Calculated properties

Crystal; Space group; Functional; Enthalpy of formation [eV/atom]
Li2MgO2 (lithium magnesium oxide); P-3m1, #164; DFT-r2SCAN; -2.35